Calculated properties

one N atom replacing one O atom in a-InGaZnO₄, at an O site originally bonded to Zn at 1.92 Å, Zn at 1.95 Å, In at 2.09 Å, Zn at 2.22 Å | DD-PBE0 (remark: a learned potential made the glass; not checked against measurements, and a related check on crystals missed; a single hole may be bound too weakly; one site in one model) | (+/0) CTL below the CBM: 1.39 eV | (0/−) CTL below the CBM: 0.94 eV | (+/0) CTL above the VBM: 2.12 eV | (0/−) CTL above the VBM: 2.57 eV